Calculated properties

formula & symmetry & case & functional & remark & result \\
\hline
NbAl6 & C2/m & - & r2SCAN meta-GGA & - & frequency of the lowest Γ-point optical mode (negative values denote imaginary frequencies) 123.8 1/cm \\
Zr3Ti3C2N4 & Pmm2 & - & PET-OMAD-S (machine-learned potential) & - & frequency of the lowest Γ-point optical mode (negative values denote imaginary frequencies) 131.7 1/cm \\
orthorhombic IrPt$_2$Cu$_3$ & Pmmm & - & DFT (PBEsol) & - & frequency of the lowest Γ-point optical mode (negative values denote imaginary frequencies) 76.46 1/cm \\
Sc2BC2 & I4/mmm & -0.75% biaxial strain in the (001) plane & MACE-MPA-0 (machine-learned potential) & - & frequency of the lowest Γ-point optical mode (negative values denote imaginary frequencies) 201.6 1/cm \\
tetragonal Na$_2$ZnSnS$_4$ & I$\bar{4}$2m & - & PET-MAD-S 1.6 (machine-learned potential) & - & frequency of the lowest Γ-point optical mode (negative values denote imaginary frequencies) 78.17 1/cm \\
orthorhombic NbNiSi$_3$ & Cmmm & - & DFT (PBEsol) & - & frequency of the lowest Γ-point optical mode (negative values denote imaginary frequencies) -48.40 1/cm \\
monoclinic Rb$_2$Ge$_2$Se$_5$ & P2$_1$/c & - & MACE-MPA-0 (machine-learned potential) & - & frequency of the lowest Γ-point optical mode (negative values denote imaginary frequencies) 11.05 1/cm \\
MgCdZn5O7 & R3m & - & MACE-MPA-0 (machine-learned potential) & - & frequency of the lowest Γ-point optical mode (negative values denote imaginary frequencies) 35.36 1/cm \\
tetragonal Ru$_2$Co$_2$Ag & I4mm & - & r2SCAN meta-GGA & doubtful & frequency of the lowest Γ-point optical mode (negative values denote imaginary frequencies) 93.53 1/cm \\
hcp Cu & - & (0001)-plane biaxial strain: +1.5% & GFN1-xTB (tight binding) & - & frequency of the lowest Γ-point optical mode (negative values denote imaginary frequencies) 70.68 1/cm \\
trigonal Nb$_3$WC$_2$N$_2$ & P3m1 & - & PET-OMat-S (machine-learned potential) & - & frequency of the lowest Γ-point optical mode (negative values denote imaginary frequencies) 100.6 1/cm \\
orthorhombic CO$_2$ & Cmce & 2 GPa & r²SCAN+rVV10 & - & frequency of the lowest Γ-point optical mode (negative values denote imaginary frequencies) 84.82 1/cm \\
orthorhombic Sc$_5$Sb & Cmmm & - & MACE-MPA-0 (machine-learned potential) & - & frequency of the lowest Γ-point optical mode (negative values denote imaginary frequencies) 105.1 1/cm \\
hexagonal YNaO$_2$ & P6$_3$/mmc & - & DFT (PBEsol) & - & frequency of the lowest Γ-point optical mode (negative values denote imaginary frequencies) -91.74 1/cm; average high-frequency dielectric constant 3.665; directionally averaged long-wavelength refractive index 1.914 \\
tetragonal LuPt$_3$Ge & P4mm & - & MACE-MPA-0 (machine-learned potential) & - & frequency of the lowest Γ-point optical mode (negative values denote imaginary frequencies) 61.92 1/cm \\
trigonal Ca$_2$PdAu$_3$In$_2$ & P3m1 & - & MACE-MPA-0 (machine-learned potential) & - & frequency of the lowest Γ-point optical mode (negative values denote imaginary frequencies) 40.69 1/cm \\
tetragonal MgSc$_2$Fe & P4/mmm & (001)-plane biaxial strain: -1% & DFT (PBEsol) & - & frequency of the lowest Γ-point optical mode (negative values denote imaginary frequencies) 127.1 1/cm \\
tetragonal MnAgGa$_2$ & P4/mmm & - & DFT (PBEsol) & - & frequency of the lowest Γ-point optical mode (negative values denote imaginary frequencies) 44.50 1/cm \\
cubic Ag$_7$Al & Fm$\bar{3}$m & - & DFT (PBEsol) & - & frequency of the lowest Γ-point optical mode (negative values denote imaginary frequencies) 52.00 1/cm \\
C3H9Br2IS & C2/c & at 2 GPa & PET-MAD-S 1.6 (machine-learned potential) & - & frequency of the lowest Γ-point optical mode (negative values denote imaginary frequencies) 23.27 1/cm \\
Pb3CaO4 & Cmmm & - & DFT (PBEsol) & doubtful: two programs disagree under PBEsol & frequency of the lowest Γ-point optical mode (negative values denote imaginary frequencies) -116.2 1/cm \\
BiSb3S3Te3 & Imm2 & - & MACE-MPA-0 (machine-learned potential) & doubtful: it relaxed to a cell whose proportions differ from the given one's by over 8% & frequency of the lowest Γ-point optical mode (negative values denote imaginary frequencies) -90.74 1/cm \\
monoclinic Y$_2$Ag$_2$Ga$_3$ & C2/m & - & PET-OMat-S (machine-learned potential) & - & frequency of the lowest Γ-point optical mode (negative values denote imaginary frequencies) 49.04 1/cm \\
rhombohedral LiLaTe$_2$ & R$\bar{3}$m & - & AM05 & - & frequency of the lowest Γ-point optical mode (negative values denote imaginary frequencies) 90.85 1/cm \\